First-principles data

[HSE12] VWRhAg [Pmmm]: theoretical VBM–CBM gap = 0.0 eV
[r2SCAN meta-GGA] Ga2Al3As5 [Cm], -1.6% uniaxial strain along [100]: theoretical VBM–CBM gap = 1.7 eV